Calculated properties

* NO(ad) on an Ir(111) slab preloaded with 3.1 acac ligands per nm², 1.61 nm² cell, acac: acetylacetonate: rev-vdW-DF2 (remark: the layer has a lower arrangement that the search missed; the search may have missed a lower arrangement of the layer) shortest adsorbate-to-substrate N–Ir bond distance 2.06 Å, r(N–O) within the adsorbate 1.24 Å